Simulation summary

Compound & Symmetry & Case & Functional & Result \\
\hline
hcp Pd & - & strained +2.25% in shear between [1$\bar{1}$00] and [0001] & rev-vdW-DF2 & frequency of the lowest Γ-point optical mode (negative values denote imaginary frequencies) 72.26 1/cm \\
monoclinic CaPbZrTiO$_6$ & Pm & - & DFT (PBEsol) & unit-cell parameter a 4.339 angstrom; lattice parameter b 3.917 angstrom; unit cell dimension c 7.851 angstrom; volumetric mass density 6.003 g/cm³; nearest-neighbor distance averaged over all atoms 2.008 angstrom; β (conventional cell) 90.27 ° \\